Simulation summary

## the gas-phase protolysis Hf(CH3O)4 + HBr → Hf(CH3O)3Br + CH3OH
r²SCAN-D4//ωB97X-D3(BJ) results
remark: the same calculation in ωB97M-V missed its lab check on transition metals' reaction enthalpies
enthalpy of reaction at 298 K: -39.0 kJ mol⁻¹

## gas-phase abstraction reaction of Cl atoms with Nb(CH3)3Cl2 to give Nb(CH2)(CH3)2Cl2 and HCl
CCSD(T)//ωB97X-D3(BJ) results
remark: the same calculation in ωB97M-V missed its lab check on transition metals' reaction enthalpies; a species has a lower, rearranged form
enthalpy of reaction at 298 K: -21.3 kJ mol⁻¹